## Na2TlSbF6 in R3
r2SCAN meta-GGA results
effective mass of electrons: 0.75 m_0

## NpY₃Rb₃O₈ in No. 166
r2SCAN meta-GGA results
mean atomic volume: 18 Å^3/atom

## CuPt₇Ge₂ in No. 139
r2SCAN meta-GGA results
density of states at the Fermi energy including spin-orbit interaction: 0.52 per eV per atom

## Zn₂Ru₂SrB in No. 123
r2SCAN meta-GGA results
⟨ε2^inter⟩ (800–2500 nm): 29

## UY₂K₂Se₆ in No. 12
r2SCAN+rVV10 results
electron effective mass along the a axis: 12 m_0
effective mass of electrons along the crystallographic b axis: 16 m_0

## TlCsBr₂ in No. 166
HSE06 hybrid DFT results
theoretical minimum vertical gap between the valence and conduction bands: 4.27 eV
theoretical electronic band gap Eg with SOC included: 3.83 eV
theoretical smallest direct gap including spin–orbit coupling (SOC): 4.03 eV

## FrAgPS3 in C2/m
HSE06 hybrid DFT results
theoretical electronic band gap: 3.1 eV

## Ti₂P₂O₁₂Se in No. 9
r2SCAN meta-GGA results
c-axis hole mass mh,c: 2.7 m_0
m*h,b: 7.0 m_0

## SnGaHf₄N₂ in No. 187
r2SCAN meta-GGA results
elastic stiffness C11: 284 GPa
elastic stiffness C12: 89.7 GPa
elastic stiffness C13: 119 GPa
elastic stiffness C33: 273 GPa
elastic stiffness C44: 112 GPa

## AgCd2GaSe4 in Cm
r2SCAN+rVV10 results
K/G: 3.62
compressional wave velocity: 3.53 km/s
transverse elastic wave velocity vt: 1.59 km/s
mean sound velocity vm: 1.79 km/s
Debye temperature: 179 K
κL,min: 0.42 W/m-K

## PuAgKBr₅ in No. 15
r2SCAN+rVV10 results
Pu atomic magnetic moment μ(Pu): 4.80 μB

## TaV in P63/mmc
r2SCAN meta-GGA results
DOS(EF): 0.64 per eV per atom